orthorhombic InAl2N3 (Cmc21); r2SCAN meta-GGA; static dielectric constant ε_0 9.7
beta-Ti2Se, temperature: 600 K; r2SCAN meta-GGA; median heat-carrier MFP 20 nm; median group velocity v_g of the heat carriers 3.2 km s⁻¹; κ-weighted median phonon relaxation time 5.9 ps
monoclinic VSe4 (C2/c), temperature: 600 K; r2SCAN+rVV10; κ_L 1.6 W m-1 K-1; κ_lat without phonon-isotope scattering 1.6 W m-1 K-1; phonon thermal conductivity for a grain size of 100 nm 1.3 W m-1 K-1; phonon thermal diffusivity 0.96 mm²/s; volumetric heat capacity at constant volume 1.66 MJ/(m³ K); heat-capacity-weighted relative anharmonic linewidth (% of phonon frequency) 4.8
GdBO3 (C2/c); r2SCAN meta-GGA; RMS atomic displacement (O, a axis, 298 K) 0.072 angstrom; rms displacement u_rms of O along [010] at T = 298 K 0.072 angstrom; root mean square atomic displacement (O, ∥ c, 298 K) 0.069 angstrom
Zr2CN (P4/mmm); r2SCAN meta-GGA; formation energy -1.52 eV atom⁻¹
orthorhombic Cd2BeO3 (Cmc21), temperature: 600 K; r2SCAN meta-GGA; κ_L 2.8 W m-1 K-1; κ_lat without phonon-isotope scattering 2.8 W m-1 K-1; phonon thermal conductivity for a grain size of 100 nm 2.2 W m-1 K-1; phonon thermal diffusivity 0.89 mm²/s; volumetric heat capacity at constant volume 3.17 MJ/(m³ K); heat-capacity-weighted relative anharmonic linewidth (% of phonon frequency) 6.0
Ba3In2O5Te (P4/mmm), holes; r2SCAN + spin-orbit coupling (remark: The undoped crystal's own electrons and holes change the coefficient by 10 μV/K or more up to 10¹⁹ per cm³ at 300 K, up to 10²⁰ at 600 K and up to 10²⁰ at 900 K, and the second set's often at heavier doping and lower temperature too. Those values, of which some even have their sign reversed, hang on the gap, and on giving electrons and holes the same relaxation time. r2SCAN usually makes a gap too narrow. HSE06 gives these bands a gap of 0.42 eV); thermoelectric power at 300 K and a carrier density of 1e+18 cm⁻³ -42 μV K⁻¹; thermoelectric power at 300 K and a carrier density of 1e+19 cm⁻³ 99 μV K⁻¹; thermoelectric power at 300 K and a carrier density of 1e+20 cm⁻³ 105 μV K⁻¹; thermoelectric power at 300 K and a carrier density of 1e+21 cm⁻³ 69 μV K⁻¹
tetragonal La2Ag2O2SeS (P4mm); r2SCAN meta-GGA; mean longitudinal optical phonon energy 36 meV
orthorhombic terbium manganite, temperature: 300 K; r2SCAN+U; median heat-carrier MFP 38 nm; median group velocity v_g of the heat carriers 2.9 km s⁻¹; κ-weighted median phonon relaxation time 12 ps
triclinic Lu3Y13O24 (P1); r2SCAN meta-GGA; largest squared electromechanical coupling factor for thickness-shear vibration 0.0 %; maximum effective transverse piezoelectric coefficient e_31,f 0.02 C m⁻²; energy harvesting figure of merit in the optimum orientation 0 GPa
cubic lead zirconium oxide, holes; r2SCAN + spin-orbit coupling; thermoelectric power at 900 K and a carrier density of 1e+18 cm⁻³ 860 μV K⁻¹; thermoelectric power at 900 K and a carrier density of 1e+19 cm⁻³ 662 μV K⁻¹; thermoelectric power at 900 K and a carrier density of 1e+20 cm⁻³ 463 μV K⁻¹; thermoelectric power at 900 K and a carrier density of 1e+21 cm⁻³ 265 μV K⁻¹
HoNi2Si2 (I4/mmm); r2SCAN meta-GGA; root-mean-square Fermi velocity 0.47 ×10⁶ m/s; logarithmic average phonon frequency ω_log 20 meV; coupling-weighted RMS phonon energy 27 meV; Eliashberg function moment 2∫ω α²F(ω) dω 320 meV²; phonon energy ħω where cumulative λ(ω) reaches λ/2 18 meV; highest phonon energy ħω_max 50 meV